DFT results

Q: What does r2SCAN+rVV10//rev-vdW-DF2 give for the reaction cyclo[C(CH)CHCHCHCH]* → cyclo[C(C)CHCHCHCH]* + H* on Ru(0001) (remark: not checked against measurements)?
A: The ΔE of reaction with adsorbates at infinite separation is -0.32 eV.

Task: estimate the RPBE//rev-vdW-DF2 result for adsorbed Nb(CH3)3Cl2 + adsorbed H → adsorbed Nb(CH3)3Cl + adsorbed HCl on Si-terminated NbSi2(10-12) (remark: this method puts whole depositions too far uphill).
Answer: ΔE of reaction with adsorbates at infinite separation 0.43 eV

Q: What does rev-vdW-DF2 give for the reaction CFC(O)O* → CC(O)O* + F* on Ir(111) (remark: not checked against measurements)?
A: The ΔE of reaction with adsorbates at infinite separation is -0.03 eV.

Q: What does RPBE//r2SCAN+rVV10 give for the reaction SiCl2(g) → SiCl2* (addition to dangling bonds; the Si atom bridges the two sites) at neighbouring atoms of two dimers in one row (bare Ge and bare Ge) on clean Si(001)-2x1 (2.36 nm² supercell) (remark: not checked against measurements; a state with two lone dangling bonds may have a lower, spin-polarized form)?
A: The reaction energy ΔE, separated reactants → product is -1.15 eV.

Q: What does optB88-vdW//rev-vdW-DF2 give for CHCHCHC(C)CH* decomposition to CHCHCH* + CHCC* on an Ni-terminated δ-Ni2Si(100) slab with axes labelled so that b < a < c (remark: not checked against measurements)?
A: The ΔE of reaction with adsorbates at infinite separation is 0.52 eV.

Task: estimate the optB88-vdW//rev-vdW-DF2 result for the reaction Al(acac)* → Al* + acac* on Al/Sc-terminated Al3Sc(111) (acac: acetylacetonate) (remark: this method puts whole depositions too far uphill).
Answer: ΔE of reaction with adsorbates at infinite separation -0.13 eV

Task: estimate the rev-vdW-DF2//r2SCAN+rVV10 result for the reaction SiMe3* → SiMe2* + Me* (further dissociation; following SiMe3(NMe2) → SiMe3* + NMe2*; the grafted Si is bonded to three W of the surface) on bare W(110) (1.13 nm² cell) (remark: not checked against measurements).
Answer: energy of the products relative to the reactants 0.05 eV and ΔE_rxn, product at the best site found -0.32 eV

Q: What does rev-vdW-DF2//r2SCAN+rVV10 give for the reaction SiHCl(g) → SiHCl* (addition to dangling bonds; the Si atom bridges the two sites) at an atom of a step's edge and the lower terrace's nearest (bare C and bare Si) on otherwise H-terminated 4H-SiC(0001) with bilayer steps (2.62 nm² supercell) (remark: not checked against measurements)?
A: The reaction energy ΔE, separated reactants → product is -4.62 eV.

Task: estimate the r2SCAN+rVV10//rev-vdW-DF2 result for the reaction cyclo[CH2CH2CH2CHCH]* → cyclo[CH2CH2CHCHCH]* + H* on Si-terminated hexagonal MoSi2(10-11) (remark: not checked against measurements).
Answer: ΔE of reaction with adsorbates at infinite separation 0.39 eV

Task: estimate the rev-vdW-DF2 result for Co(CH2CCH2)(CO)(a) → Co(CH2CCH2)(a) + CO(a) on the cobalt (0001) surface (remark: this method puts whole depositions too far uphill).
Answer: ΔE of reaction with adsorbates at infinite separation 0.33 eV

Q: What does RPBE//rev-vdW-DF2 give for the decomposition of surface-bound CH2CH to surface-bound CH2 and CH on silicon-terminated TaSi2(10-12) (remark: not checked against measurements; the surface itself rearranges)?
A: The ΔE of reaction with adsorbates at infinite separation is -0.11 eV.

Task: estimate the optB88-vdW//rev-vdW-DF2 result for the H-transfer step from adsorbed CH2CCH to the Mo(110) surface, CH2CCH* → CHCCH* + H* (remark: not checked against measurements).
Answer: ΔE of reaction with adsorbates at infinite separation -0.25 eV

Q: What does optB88-vdW//r2SCAN+rVV10 give for the reaction O-H* + MoOF4 → O-MoOF3* + HF at a full inhibitor layer of acetylacetone (enol) (bound by Hacac + OH* → C5H7O2* + H2O; 3.6 per nm²), less one molecule per cell, on a-Al2O3 slab with 7.2 surface OH per nm² (surface cell area 1.11 nm²) (remark: not checked against measurements; one patch of a glass that a learned potential made; the slab has a lower form)?
A: The adsorbed-product state energy with respect to the isolated reactants is -1.42 eV and the reaction energy to the fully separated products, referenced to the separated reactants is -0.96 eV.

Q: What does r2SCAN+rVV10 give for the reaction MoCl5 → MoCl4* + Cl* at a full inhibitor layer of pyridine (bound by pyridine → C5H4N* + ½ H2; 4.5 per nm²) on clean (100) surface of TiN (surface cell area 1.78 nm²) (remark: not checked against measurements)?
A: The adsorbed-product state energy with respect to the isolated reactants is -3.00 eV.

Q: What does HSE06-D3(BJ)//r2SCAN+rVV10 give for the reaction [C4H7O2]* + Ru(EtCp)2 → EtCp* + [C4H7O2]Ru(EtCp) (Ru(EtCp)2 = bis(ethylcyclopentadienyl)ruthenium) at a full inhibitor layer of butanoic acid (bound by nPrCOOH + OH* → C4H7O2* + H2O; 3.4 per nm²) on a-SiO2 slab with 4.1 surface OH per nm² (surface cell area 1.45 nm²) (remark: not checked against measurements; one patch of a glass that a learned potential made; the by-product is still bonded; the slab has a lower form)?
A: The energy of the intermediate complex still containing the by-product with respect to the isolated reactants is 2.45 eV.

Q: What does r2SCAN+rVV10//rev-vdW-DF2 give for Al(N(CH3)2)I(ads) → Al(N(CH3)2)(ads) + I(ads) on γ-TiAl(110) (Al termination) (remark: this method puts whole depositions too far uphill; the slab's lower magnetic state isn't used)?
A: The ΔE of reaction with adsorbates at infinite separation is 0.83 eV.

Q: What does PBE0-D3(BJ) on r2SCAN+rVV10 geometries give for the reaction Si-CH3 + NH3 → Si-NH2 + CH4 of one molecule with one Si-CH3 bond in Si22C22O33H66 model of organosilicate glass (SiCOH) with a methyl-to-silicon ratio of 1 (at one 1.84 Å Si–C linkage selected for a low-energy final state, target Si bonded to 3 O and 1 C, leaving C to 3 H and 1 Si, with Si–C–X angles of 110°, 112° and 112°) (remark: the same calculation in r2SCAN+rVV10 missed its lab check on reaction energies; the glass is a bond-switching model)?
A: The reaction energy E_rxn (w.r.t. the isolated molecule and bare glass, by-product outgassed, negative if downhill) is -0.75 eV.

Q: What does optB88-vdW//rev-vdW-DF2 give for RhCl(CO)* → RhCl* + CO* on Rh(111) precovered with 6.0 N atoms/nm² (supercell area of 1.01 nm²) (remark: this method puts whole depositions too far uphill; the layer has a lower arrangement that the search missed)?
A: The ΔE of reaction with adsorbates at infinite separation is -0.04 eV.

Task: estimate the rev-vdW-DF2 result for AlHCl* → AlH* + Cl* on Al/Ir-terminated IrAl(110) (remark: this method puts whole depositions too far uphill; a bond is so stretched that an adsorbate may be little more than its pieces).
Answer: ΔE of reaction with adsorbates at infinite separation 1.00 eV

Task: estimate the optB88-vdW//rev-vdW-DF2 result for the dissociation step *CH2CCH → *CH2C + *CH on the Al-terminated (001) facet of theta-phase CuAl2 (remark: not checked against measurements).
Answer: ΔE of reaction with adsorbates at infinite separation 0.07 eV

Task: estimate the optB88-vdW//r2SCAN+rVV10 result for the reaction [C2H2N3]* + HfCp(NMe2)3 → NMe2* + [C2H2N3]Hf(C5H5)(NMe2)2 (HfCp(NMe2)3 = (cyclopentadienyl)tris(dimethylamido)hafnium) at a full inhibitor layer of 1,2,4-triazole (bound by triazole + NH2* → C2H2N3* + NH3; 3.4 per nm²) on a-Si3N4 surface bearing 4.3 NH2 groups and 4.3 NH groups per nm² (surface cell area 1.16 nm²) (remark: not checked against measurements; its edge-sharing tetrahedra may be unusually reactive; one patch of a glass that a learned potential made; the separated products may be too high; the slab has a lower form).
Answer: reaction energy to the fully separated products, referenced to the separated reactants -0.82 eV

Task: estimate the HSE06-D3(BJ)//r2SCAN+rVV10 result for the reaction Ge2H6 → GeH3* + GeH3* on bare Si(100) slab with buckled Si–Si dimers in p(2×2) periodicity (surface cell area 1.18 nm²) (remark: not checked against measurements; other bonds change too).
Answer: E(adsorbed products) − E(separated reactants), with the surface annealed -2.76 eV

Task: estimate the HSE06-D3(BJ)//r2SCAN+rVV10 result for the etch step (*Ge)GeCl3 + HCl(g) → *GeH + GeCl4(g) (HCl breaking the last Ge-Ge back bond; once the site has reacted with 2 HCl) on Ge(111), with one Cl on each top Ge atom (1.25 nm² cell) (remark: not checked against measurements; includes the strain of a crowded layer; other bonds change too).
Answer: energy of the separated products relative to the separated reactants -1.20 eV, reaction energy to the adsorbed products, referenced to the separated reactants, excluding desorption -1.79 eV and E_des of the gaseous product 0.59 eV

Task: estimate the RPBE//rev-vdW-DF2 result for Ta(NH)Br4* → Ta(HBr)NBr3* on the N-terminated ε-TaN(10-11) surface (remark: this method puts whole depositions too far uphill).
Answer: ΔE of reaction with adsorbates at infinite separation 1.41 eV